DFT results

We ran r²SCAN+rVV10 on hexafluoroacetylacetone (enol) adsorbed on Si(100)-(2×1), with one OH and one H on each dimer, and every OH on the same side of the row (coverage 0.85 per nm², reacted: 1 of its O on 1 Si, 1 of its C on 1 Si, inserted into a surface bond, and in the adsorbate 1 O-H bond opened and 1 O-H bond formed, and in the surface 1 Si-Si bond opened) (remark: not checked against measurements; other products may be lower) and found that its reactive adsorption energy from the gas (negative if exothermic) is -1.58 eV.

We ran ωB97M-V//ωB97X-D3(BJ) on the gas-phase dissociation SiCl(NH2)2⁻ → SiCl(NH2) + NH2⁻ (remark: not checked against measurements) and found that its dissociation energy at 0 K is 3.37 eV.